DFT results

compound, space group, case, functional, remark, result
Si-terminated bare CoSi2(111) surface (outermost trilayer Si-Co-Si), -, "surface Co atom (bonded to 7 Si, and to C of the adsorbate; 0.5 Å below the adsorbate-free surface's top heavy atom) beside intact adsorbed acetylacetone (enol), coverage 0.91 per nm²", r2SCAN ΔSCF on r2SCAN+rVV10 geometries, "its lab check passed, but had no case like this; its calibration, in a metal, may not carry over", "E_B(Co 2p3/2) (E_F = 0, calibrated to one experimental line) 778.54 eV"
"dissociative (e,2e) reaction of gas-phase CHCl2I leading to neutral CHClI and the Cl⁺ ion", -, -, CCSD(T)//ωB97X-D3(BJ), -, thermochemical reaction threshold ΔE(0 K) 16.01 eV
alpha-Si3N4, P31c, "Y atom occupying a Si lattice site (Y(Si)), on the 6c site with 4 N neighbours at a mean 1.74 Å", DFT-r2SCAN, this charge state isn't settled, "net atomic charge of Y from Bader analysis, defect charge state +3 2.14 e"
LaB2C2, P4/mbm, r2SCAN structure, LAK, -, Sharvin conductance per unit area through the (001) plane 0.325 ×10¹⁵ S/m²; Sharvin conductance per unit area through the (100) plane 0.473 ×10¹⁵ S/m²; Sharvin conductance per unit area through the (110) plane 0.478 ×10¹⁵ S/m²; Sharvin conductance per unit area through the (101) plane 0.383 ×10¹⁵ S/m²; Sharvin conductance per unit area through the (111) plane 0.404 ×10¹⁵ S/m²